## CaRh2GaSi in P4/nmm, Tl on the Ga site, 1-in-6 replacement
GGA-PBEsol results
remark: doubtful: it relaxed to a cell whose proportions differ from the given one's by over 8%
average DOS within approximately ±0.4 eV of the Fermi level: 0.384 states/eV per atom

## Ni5InTe in P4/mmm, neutral Ni antisite on the Te site, simulation box of 28 atoms
r2SCAN+rVV10 results
average DOS within approximately ±0.4 eV of the Fermi level: 0.794 states/eV per atom
spin polarisation in the vicinity of the Fermi level: -17.99 %
cell spin magnetic moment: 1.677 μB
largest local spin magnetic moment μ_spin: 0.746 μB

## RhCoZnGa in F-43m
HSE06 results
average DOS within approximately ±0.4 eV of the Fermi level: 0.297 states/eV per atom

## In3S4 in C2/m
LDA results
average DOS within approximately ±0.4 eV of the Fermi level: 0.183 states/eV per atom

## Ti3Rh2NiGaAl2 in Amm2, Nb on the Ti site (site 1 of 2), 16.7% Nb-doped
r²SCAN results
average DOS within approximately ±0.4 eV of the Fermi level: 0.486 states/eV per atom

## V2W in Fd-3m, Fe on the W site, 25% Fe-doped
optB88-vdW results
average DOS within approximately ±0.4 eV of the Fermi level: 0.901 states/eV per atom
spin polarisation in the vicinity of the Fermi level: 14.91 %
cell spin magnetic moment: 2.591 μB
largest local spin magnetic moment μ_spin: 2.183 μB

## Ca4ZnAl in P4/mmm, neutral vacancy on the Zn sublattice, simulation box of 24 atoms
r2SCAN+D3(BJ) results
average DOS within approximately ±0.4 eV of the Fermi level: 0.742 states/eV per atom

## CoCuAl6 in Pmmm, neutral Cu antisite on the Co site, simulation box of 32 atoms
r2SCAN+rVV10 results
average DOS within approximately ±0.4 eV of the Fermi level: 0.409 states/eV per atom

## Sc2Pd5Al in Pbam, Cd on the Pd site (next to 2 Al, 7 Pd and 4 Sc), 1-in-20 replacement
LDA results
average DOS within approximately ±0.4 eV of the Fermi level: 0.556 states/eV per atom

## Zr5Ti2N7 in I4/mmm, Ta on the Zr site (site 2 of 3), 10% Ta-doped
r²SCAN results
average DOS within approximately ±0.4 eV of the Fermi level: 0.397 states/eV per atom

## Nb4Al3 in Cmmm
GGA-PBEsol results
average DOS within approximately ±0.4 eV of the Fermi level: 0.817 states/eV per atom

## TiMo3Se3Te5 in P1, neutral vacancy on the Te sublattice (site 1 of 5), simulation box of 24 atoms
SOGGA11 results
average DOS within approximately ±0.4 eV of the Fermi level: 0.542 states/eV per atom